crystal	symmetry	system	functional	ionization potential [eV]
trigonal Rb2RhF6 (rubidium rhodium fluoride)	P-3m1	(11-20) surface plane, 5.9 Å slab	GGA-PBEsol	5.5
tetragonal Na3CoO2 (sodium cobalt oxide)	P42/mnm	(100) surface plane, 9.3 Å slab	r²SCAN	2.5
GaAlSb2	I-42d	(110) surface, 17.4 Å film	MS0	4.9
triclinic MgBi2F12 (magnesium bismuth fluoride)	P-1	two-dimensional crystal, layer number N = 1	HSE06+D3	12.3
monoclinic Co2V2O7 (cobalt vanadium oxide)	C2/m	(110) surface plane, 9.8 Å slab	HSEsol	7.8
trigonal MgPbSnSe3 (magnesium lead tin selenide)	P3m1	(11-20) surface plane, 8.3 Å slab	DFT-LDA	5.0
monoclinic BaCuBiSe3 (barium copper bismuth selenide)	P21/m	(010) surface plane, 4.2 Å slab	AM05	4.1
rhombohedral CdSrAsI	R-3m	two-dimensional crystal, layer number N = 1	r²SCAN	5.7